Calculations on hcp Sc in P6₃/mmc with GGA-PBEsol yield an electronic density of states near the Fermi level (within about 0.4 eV) of 1.697 states/eV per atom, a polarization-averaged intraband plasma energy of 3.953 eV, a basal-plane Drude plasma energy ħω_p of 3.219 eV, an ωp ∥ c of 5.114 eV, a mean ρ0 × λ over crystal directions of 8.664 10⁻¹⁶ Ω m² and an in-plane ρ0 × λ (⊥ c) of 13.59 10⁻¹⁶ Ω m².
With DFT-LDA, we obtain for a (0001) slab of GaP in R-3m (film 6.4 angstroms in thickness) an ionization energy of 5.16 eV. In the lab, GaP (F-43m) shows an ionisation energy of 6.01 eV.
With GGA-PBE, we obtain for a v_Ga⁰ center (site 3 of 4) in Ga₄AsSb₃ in P3m1 (relative to the pure elements, supercell of 32 atoms) an E_form of 1.91 eV.
With r²SCAN, we obtain for Zr₃TiPt₄Si₄ in Pm (remark: doubtful: the average over energy may be far from the value at the Fermi level itself, and can even change the other way) an electronic density of states near the Fermi level (within about 0.4 eV) of 0.288 states/eV per atom.
With revTPSS, we obtain for a (1 0 1) slab of CdIn₂Se₄ in I-42m (film 5.3 angstroms in thickness) an electron affinity (EA) of 4.42 eV.
With rev-vdW-DF2, we obtain for PbNiI4 in C2/m an atomic volume of 35.2 Å³ per atom.
Calculations on a sheet of WMoO6 in Pm (1 layer) with vdW-DF-C09 yield a formation energy of -2.12 eV per atom.
With DFT-LDA, we obtain for a (0 1 0) slab of ZrO₂ in Pca2₁ (film 15.3 angstroms in thickness) (remark: doubtful: it includes the strain energy of another functional's geometry) a surface energy γ of 2.03 J/m^2. When ZrO2 (monoclinic, P21/c) is measured, the mean surface energy is 2.9 J/m² (surface enthalpy, hydrated surface, averaged over facets, calorimetry on nanoparticles).